First-principles data

formula; symmetry; case; theory; density of states within about 0.2 eV of the Fermi level [states/eV per atom]
PbSiGe2; P3m1; on the lattice of SnSiGe2; WC; 0.132